First-principles data

TiCoPd (C2/m, #12) / r²SCAN / DOS at the Fermi level 0.67 per eV per atom
Rh₄CuIn₃ (P4/mmm, #123) / r²SCAN / DOS at the Fermi level 0.41 per eV per atom
PtSnP (P21/c) / r²SCAN / DOS at the Fermi level 0.025 per eV per atom
Mg₂Pd₆B (P4/mmm, #123) / r²SCAN / DOS at the Fermi level 0.30 per eV per atom
BaLaCu₂Sb₂ (P3̄m1, #164) / r²SCAN+rVV10 / DOS at the Fermi level 0.50 per eV per atom
ordered Sr₁.₅Ca₁.₅Ag₂ (Amm2, #38) / r²SCAN / DOS at the Fermi level 0.77 per eV per atom
Mg₄PtSn₃ (P4/mmm, #123) / r²SCAN / DOS at the Fermi level 0.38 per eV per atom
Ni₅InSb (P4/mmm, #123) / r²SCAN / DOS at the Fermi level 0.28 per eV per atom
MgRuSb (P4/nmm, #129) / r²SCAN / DOS at the Fermi level 0.61 per eV per atom
Y₃Ni₇As₄ (C2/m, #12) / r²SCAN / DOS at the Fermi level 0.61 per eV per atom
Y2HfAl9 (P4/mmm) / r²SCAN / DOS at the Fermi level 0.24 per eV per atom
LaHfSn₃ (P6₃/mmc, #194) / r²SCAN / DOS at the Fermi level 0.25 per eV per atom
ordered ScSe₀.₇₅S₀.₂₅ (Cmmm, #65) / r²SCAN / DOS at the Fermi level 0.50 per eV per atom
Co₃Ir (Imm2, #44) / r²SCAN / DOS at the Fermi level 0.88 per eV per atom
InTaS₂ (P6̄m2, #187) / r²SCAN / DOS at the Fermi level 0.34 per eV per atom
La₈Sn₃Bi₃ (C2, #5) / r²SCAN+rVV10 / DOS at the Fermi level 0.81 per eV per atom
SrMg5Au2 (Immm) / r²SCAN / DOS at the Fermi level 0.48 per eV per atom
La₂Ni₄CuAs₃ (P4̄m2, #115) / r²SCAN / DOS at the Fermi level 0.48 per eV per atom
Sc2Fe2Ga2C (C2/m) / r²SCAN / DOS at the Fermi level 0.40 per eV per atom
CaCr₂Al₂₀ (Fd3̄m, #227) / r²SCAN / DOS at the Fermi level 0.34 per eV per atom
Zr₃CuZn₂ (P4/mmm, #123) / r²SCAN / DOS at the Fermi level 0.90 per eV per atom
HfCu₂Zn₁₀ (Fmmm, #69) / r²SCAN / DOS at the Fermi level 0.23 per eV per atom
WRh₂Pd₄ (C2/m, #12) / r²SCAN / DOS at the Fermi level 0.69 per eV per atom
UTc₂Cu (P4/mmm, #123) / r²SCAN / DOS at the Fermi level 0.79 per eV per atom